DFT results

According to SOGGA, a HfTi$_4$MoN$_6$(110) slab (C2/m, monoclinic) (slab thickness = 8.6 Å) has a DOS within ~0.2 eV of E$_F$ of 0.447 states/eV per atom.